First-principles data

crystal, system, theory, remark, result
shorted metal-ferroelectric-metal structure of Pca2_1 Hf0.5Zr0.5O2(001) with W(110) as top and bottom electrodes, "8 cation planes thick, ordered alloy, bcc W strained to fit the film, abrupt single-domain model, polarization counted from cubic fluorite, with Sc in place of all the outermost cations and 1/2 O removed for each outermost cation at its top interface, at the top electrode", PBEsol with a finer k-mesh on r²SCAN+rVV10 geometries, the same calculation in r2SCAN+rVV10 missed its lab check; includes any change in the interface's bonding, ferroelectric modulation of the electron barrier height (polarisation away from minus towards the electrode) 1.44 eV
a shorted capacitor of polar (Pca21) ZrO2 (001) between Mo(110) electrodes, "8 cation planes thick, bcc Mo strained to fit the film, abrupt single-domain model, polarization counted from cubic fluorite, with 1 O added for each outermost cation at its top interface, at the bottom electrode", r²SCAN+rVV10, this method missed its lab check; includes any change in the interface's bonding, ferroelectric modulation of the electron barrier height (polarisation away from minus towards the electrode) 0.00 eV; effective screening length λ_eff 0.000 Å
a shorted capacitor of tetragonal (P4mm) PbZr0.5Ti0.5O3 (001) between Ag(001) electrodes, "16 cation planes thick, ending in (Zr,Ti)O2 below and PbO above, ordered alloy, fcc Ag strained to fit the film, single domain, at the top electrode", RPBE on r²SCAN+rVV10 geometries, the same calculation in r2SCAN+rVV10 missed its lab check; sensitive to the k-mesh; an interface reacted; a band edge may be pinned at the Fermi level; includes any change in the interface's bonding, ferroelectric modulation of the electron barrier height (polarisation away from minus towards the electrode) 0.33 eV
polar Pca2_1 Hf0.5Zr0.5O2(001) slab between the O faces of two RuO2(100) electrodes shorted together, "8 cation planes thick, ordered alloy, rutile RuO2 strained to fit the film, abrupt single-domain model, polarization counted from cubic fluorite, with 1 O removed for each outermost cation at its top interface, at the bottom electrode", RPBE on r²SCAN+rVV10 geometries, the same calculation in r2SCAN+rVV10 missed its lab check; an electrode reconstructed; sensitive to spin; includes any change in the interface's bonding, ferroelectric modulation of the electron barrier height (polarisation away from minus towards the electrode) 1.59 eV
polar Pca2_1 Hf0.5Zr0.5O2(001) slab between the N faces of two TiN(111) electrodes shorted together, "8 cation planes thick, ordered alloy, rock-salt TiN strained to fit the film, abrupt single-domain model, polarization counted from cubic fluorite, with 1/2 O added and 1/2 H added for each outermost cation at its top interface, at the bottom electrode", RPBE on r²SCAN+rVV10 geometries, the same calculation in r2SCAN+rVV10 missed its lab check; an electrode reconstructed; includes any change in the interface's bonding, ferroelectric modulation of the electron barrier height (polarisation away from minus towards the electrode) -2.12 eV
polar tetragonal (P4mm) PbTiO3(001) slab between the (001) faces of two short-circuited rhodium electrodes, "16 cation planes thick, ending in TiO2 below and PbO above, fcc Rh strained to fit the film, abrupt single-domain model, at the top electrode", r²SCAN+rVV10, "this method missed its lab check; carriers spilled into the film in r2SCAN+rVV10, so barriers and fields reflect a pinned band edge, not the interface; includes any change in the interface's bonding", ferroelectric modulation of the electron barrier height (polarisation away from minus towards the electrode) 0.03 eV; effective screening length λ_eff 0.002 Å
short-circuited capacitor of tetragonal P4mm PbTiO3 (001) between a SrO-terminated SrRuO3(001) bottom electrode and a Pd(001) top electrode, "17 cation planes thick, ending in TiO2, cubic perovskite SrRuO3 and fcc Pd strained to fit the film, abrupt single-domain model, at the top electrode", PBEsol on r²SCAN+rVV10 geometries, "the same calculation in r2SCAN+rVV10 missed its lab check; sensitive to spin; a band edge is near the Fermi level in r2SCAN+rVV10, so carriers may spill into the film; carriers spilled into the film in r2SCAN+rVV10, so barriers and fields reflect a pinned band edge, not the interface; includes any change in the interface's bonding", ferroelectric modulation of the electron barrier height (polarisation away from minus towards the electrode) 0.84 eV
polar Pca2_1 ZrO2(001) slab between the Ti faces of two TiN(111) electrodes shorted together, "8 cation planes thick, rock-salt TiN strained to fit the film, abrupt single-domain model, polarization counted from cubic fluorite, with 1/2 O removed for each outermost cation at its top interface, at the top electrode", PBEsol on r²SCAN+rVV10 geometries, "the same calculation in r2SCAN+rVV10 missed its lab check; a band edge is near the Fermi level in r2SCAN+rVV10, so carriers may spill into the film; electrons in the film probably pin an interface's barrier; includes any change in the interface's bonding", ferroelectric modulation of the electron barrier height (polarisation away from minus towards the electrode) 0.45 eV